DFT results

With DFT (PBE), we obtain for GaScY<sub>6</sub>N<sub>8</sub> in P2/m, no. 10 a harmonic mean of the directional hole effective masses of 0.380 m_0. With DFT-LDA, we obtain for Co in Fm-3m a Debye temperature derived from elastic moduli of 558.2 K. In the lab, it shows a Debye temperature of 410 K (cubic). With DFT-LDA, we obtain for ordered Sn<sub>0.5</sub>Ge<sub>0.1</sub>Si<sub>0.4</sub> in Imm2, no. 44 (-1% isotropic strain within the (001) plane) (remark: doubtful: the gap is so narrow that the bands may be inverted) a harmonic mean of the directional hole effective masses of 0.068 m_0. Calculations on Zn<sub>5</sub>PbS<sub>6</sub> in P3m1, no. 156 with revPBE yield a mean atomic volume of 23 Å³/atom.